Calculated properties

| Formula | Symmetry | System | Theory | Remark | Result |
|---|---|---|---|---|---|
| gold dialuminide | Fm-3m | Zr_Al center | DFT (r2SCAN) | not checked against measurements | defect formation energy of dissolved Zr, chemical potentials fixed by bulk Zr and bulk Al 0.61 eV |
| amorphous indium gallium oxide with an atomic In:Ga ratio of 3:1 | - | In atom (bonded to 5 O; 3.80 Å from the defect) at an O vacancy holding one H (charge +1; as H on metal; the missing O was bonded to 4 In; nearest metals In at 2.2 Å, In at 2.3 Å, In at 2.3 Å, In at 2.4 Å and In at 3.6 Å) | DFT (r2SCAN) | such values missed their lab check, which had only other elements; a learned potential made the glass | indium-115 quadrupolar coupling C_Q -283 MHz; electric field gradient asymmetry parameter 0.41 |